DFT results

At the HSE06 level, Sc on Hf's site next to Sr on Hf's site in HfO2 (space group Pca21) (remark: shallow levels aren't counted) shows a lowest stable charge state q_min of -3 e.

At the HSE06 level, the O-O pair (O_i–O_i) in alpha-quartz SiO2 (space group P3221) (remark: O_i–O_i(-3) is lower with its parts further apart; O_i–O_i(-3) may not be converged; shallow levels aren't counted) shows a lowest stable charge state q_min of -3 e.